DFT-PBEsol run on Li3NaPo4S4Se4 in No. 21 finished: energy of formation = -0.52 eV/atom